Calculated properties

LiBiO3 in R-3c / SevenNet-0 (machine-learned potential) / enthalpy of formation: -1.22 eV/atom
InGaSeTe, sheet / PBE+D4 / calculated min. direct gap: 1.739 eV
MoTe2, freestanding sheet, 2L, θ = 0°, Te-over-hollow registry / HSE06@PBE (remark: doubtful) / EA: 3.47 eV
4H-ZnSe / DFT (LDA) / calculated Eg: 1.24 eV [lab value: ZnSe (F-43m): band gap = 2.7 eV (bulk)]
ordered RuGe0.5Si0.5 in P21 / DFT-PBE / lattice parameter along the a axis: 4.807 Å / length of lattice vector b: 4.817 Å / c-axis lattice parameter: 4.827 Å / density: 9.002 g/cm3 / average nearest-neighbor distance: 2.428 Å / interaxial angle β in the conventional cell: 91.06 °
Li2Ag4SnGe in P4/mmm, superlattice with 1/1 periodicity / PET-OMat-S (machine-learned potential) / GH: 18.72 GPa / polycrystalline Young's modulus (Hill): 51.08 GPa / Poisson's ratio νH in the Hill approximation: 0.364 / longitudinal sound velocity vl (polycrystalline): 3.424 km s⁻¹ / polycrystalline transverse sound velocity: 1.582 km s⁻¹ / ΘD (elastic): 203.7 K
Li2SrNb2O7 in I4/mmm / DFT (LDA) (remark: doubtful: it includes the strain energy of another functional's geometry) / enthalpy of formation: -3.04 eV/atom
LiCuTa2O6 in R-3, 2 + 2 superlattice / DFT-PBEsol / hole effective mass mh* harmonically averaged over directions: 2.306 m_e / GH: 74.07 GPa / polycrystalline Young's modulus (Hill): 196.9 GPa / Poisson's ratio νH in the Hill approximation: 0.329 / longitudinal sound velocity vl (polycrystalline): 5.972 km s⁻¹ / polycrystalline transverse sound velocity: 3.012 km s⁻¹
Cu3RhN in Pm-3m / DFT-PBE / net magnetization: 0.08 μB per atom
Cs2AgAuO2 in C2/m, superlattice with 1/1 periodicity / DFT-PBE (remark: doubtful) / hole effective mass mh* harmonically averaged over directions: 0.632 m_e
Li2SrTaNbO7 in I4mm, superlattice with 1/1 periodicity / DFT-PBE / average electron effective mass: 0.45 m_e
ordered Sn0.5Ge0.5S in Cm / DFT-PBE / avg. distance from S to its 6 NNs: 2.864 Å
MoTaSe4 in P-6m2 / PBE+D3(BJ) / enthalpy of formation: -0.74 eV/atom
PdBrCl in P2/c, superlattice with 2/2 periodicity / rev-vdW-DF2 / enthalpy of formation: -0.53 eV/atom
PtTe, sheet / DFT (LDA) / electronic density of states near the Fermi level (within about 0.2 eV): 0.627 states/eV per atom
V4C2AsP in P-3m1, superlattice with 2/2 periodicity / DFT-PBEsol / electronic density of states near the Fermi level (within about 0.4 eV): 0.524 states/eV per atom
SnPbGeSi in Pmm2, superlattice with 3/3 periodicity / SCAN (remark: doubtful: the k-mesh, or the interpolation on it, may be too coarse) / electronic density of states near the Fermi level (within about 0.4 eV): 0.079 states/eV per atom
CaMgCd2Cl8 in P21/m, superlattice with 2/2 periodicity / PBE+D3(BJ) / mean atomic volume: 24.7 Å3/atom
TaWSe2S2 in P3m1, 4 + 4 superlattice / DFT (LDA) (remark: doubtful: it includes the strain energy of another functional's geometry) / enthalpy of formation: -0.88 eV/atom
ordered W0.5Mo0.5Co3 in P-6m2 / revPBE / net magnetization: 0.22 μB per atom
LaYBr6 in P-6 / DFT-PBEsol / mean atomic volume: 29.0 Å3/atom
BN, freestanding sheet, 180°-twisted bilayer with N in the hollow position / hybrid DFT (HSE06) (remark: doubtful: the step to a band edge, which was taken from another method's bands, may not hold here) / calculated min. direct gap: 5.453 eV
PbSi2Ge3 in Imm2 / DFT-PBEsol / density: 5.507 g/cm3 / average nearest-neighbor distance: 2.448 Å / lattice parameter along the a axis: 4.069 Å / length of lattice vector b: 12.25 Å / c-axis lattice parameter: 5.825 Å / avg. distance from Pb to its 4 NNs: 2.689 Å
ordered Hf0.5Zr0.5Co2 in F-43m, superlattice with 1/1 periodicity / PET-OMat-S (machine-learned potential) / bulk elastic modulus: 165 GPa
WSSe, freestanding sheet, bilayer, 0° twist, S atop W / PBE+D3(BJ) (remark: doubtful) / EA: 3.27 eV
MnFeW2Si4 in Pmm2, superlattice with 1/1 periodicity / MACE-MPA-0 (machine-learned potential) / GH: 65.39 GPa / polycrystalline Young's modulus (Hill): 171.4 GPa
TaSSe in P-6m2 / PBE+D3(BJ) / calculated Eg: 0.00 eV [lab value: TaSSe (phase not stated): band gap = 0 eV (a metal, no gap)]
CsSnBrI2 perovskite in P4/mmm / PET-OMAD-S (machine-learned potential) / mean atomic volume: 43.2 Å3/atom
Zr2S2SeTe in P3m1 / optB88-vdW (remark: doubtful) / electronic density of states near the Fermi level (within about 0.4 eV): 0.188 states/eV per atom
LaLuGeI2, freestanding sheet, 2L, θ = 180°, I atop Ge / hybrid DFT (HSE06) (remark: doubtful: the run may have ended in a false, metastable or unconverged electronic or spin state) / calculated Eg: 0.27 eV
CoNiGeSi in Pmm2 / LDA (VWN) / electronic density of states near the Fermi level (within about 0.4 eV): 0.537 states/eV per atom
PbSnSSe in Pmm2 / DFT-PBE / enthalpy of formation: -0.48 eV/atom